With r2SCAN meta-GGA, we obtain for Ca4AuSn8 [Pmm2] a plasma frequency of 4.25 eV, a √⟨v_F²⟩ of 6.52 ×10⁵ m/s, a product of electrical resistivity ρ and carrier mean free path λ of 19.3 ×10⁻¹⁶ Ω m², a lowest plasma frequency ω_p of 2.60 eV, a maximum Drude plasma frequency of 4.89 eV and a ρ_0λ along the best axis of 14.8 ×10⁻¹⁶ Ω m².
With r2SCAN meta-GGA, we obtain for La3Ni4Ge2 [C2/m] a minimum Ni–Ge interatomic distance of 2.37 Å, a first-neighbor distance r(Ni–Ni) of 2.37 Å and a minimum La–Ni interatomic distance of 3.11 Å.
With r2SCAN meta-GGA, we obtain for Pt2RhGe [Fmmm] a bare intraband plasma frequency ħω_p of 3.13 eV, a fraction of incident sunlight absorbed by an opaque specimen of 40 %, a T_lum (film thickness 10 nm) of 14 % and an absorptive part ε_2 of the interband dielectric function averaged from 800 to 2500 nm of 41.
With r2SCAN meta-GGA, we obtain for Pt7CuBi2Sb2 [I4/mmm] a bare intraband plasma frequency ħω_p of 4.40 eV, a minimum Drude plasma frequency over polarization directions of 2.96 eV, a position of the lowest plasmon resonance of 13.91 eV, a plasmonic quality factor −ε_1/ε_2 at 633 nm of 0.52, a fraction of incident sunlight absorbed by an opaque specimen of 32 % and a T_lum (film thickness 10 nm) of 24 %.
With r2SCAN meta-GGA, we obtain for K2Li2US4 [C2/m] a magnetisation μ_0M of 0.11 T.
With r2SCAN+rVV10, we obtain for GaTh4Se3 [Pm-3m] a Ga 4s orbital occupancy per atom of 1.1, a DOS-weighted average of E − E_F over occupied Ga 4s states of -6.17 eV, a Ga 4p orbital occupancy per atom of 2.2, a DOS-weighted average of E − E_F over occupied Ga 4p states of -1.70 eV, a Th 6d orbital occupancy per atom of 2.8 and a DOS-weighted average of E − E_F over occupied Th 6d states of -3.04 eV.
With r2SCAN meta-GGA, we obtain for MgHfCoRh [P4mm] a compression modulus of 124 GPa.
Calculations on Sr2P2TeO9 [P-1] with r2SCAN meta-GGA yield an O 2p orbital occupancy per atom of 5.1 and an occupied O 2p band center relative to the valence band maximum of -2.71 eV.
Calculations on β-K2SO4-type Tl2SeO4 with r2SCAN meta-GGA yield an elastic stiffness constant C44 of 6.0 GPa, an elastic stiffness constant C55 of 6.7 GPa and an elastic stiffness constant C66 of 9.1 GPa.
With r2SCAN+rVV10, we obtain for Ag2HgGeTe3S [Cm] a Ge 4p orbital occupancy per atom of 2.4, a Te 5s orbital occupancy per atom of 1.8, an occupied Te 5s band center relative to the valence band maximum of -11.40 eV, a Te 5p orbital occupancy per atom of 4.5, an occupied Te 5p band center relative to the valence band maximum of -2.76 eV and a S 3p orbital occupancy per atom of 4.8.
Calculations on C16H9BCl4F2N2O [P-1] with r2SCAN+rVV10 yield a F 2p orbital occupancy per atom of 5.5 and an occupied F 2p band center relative to the valence band maximum of -5.04 eV.
Calculations on Hf3RhPd2Ga3 [P-6] with r2SCAN meta-GGA yield a ratio of absorption cross-section to particle volume for a small sphere suspended in water at wavelengths of 400 to 700 nm of 11 μm²/μm³ and a ratio of absorption cross-section to particle volume for a small sphere suspended in water at wavelengths of 700 to 1350 nm of 3.8 μm²/μm³.
With r2SCAN+rVV10, we obtain for BaPb3Te4 [Cmmm] a m_e* along a of 0.13 m₀, a m_e* along c of 0.15 m₀ and a m_e* along b of 0.57 m₀.
With r2SCAN meta-GGA, we obtain for Mg2MnReN4 [I-42m] a computed electronic band gap E_g with SOC included of 0.00 eV.
Calculations on Ag2MgAlTe4 [I-4] with r2SCAN+rVV10 yield a total DOS at the Fermi energy calculated with SOC of 0.74 per eV per atom.
Calculations on CeAm2Po3 [Immm] with r2SCAN+rVV10 (remark: One compound that might be among its lowest competing phases, Ce2Po (structure by analogy, space group Pnma, with 36 atoms in its primitive cell), went uncalculated, so the energy above the hull may be too low) yield a convex hull distance ΔE_hull of 0.0 meV per atom.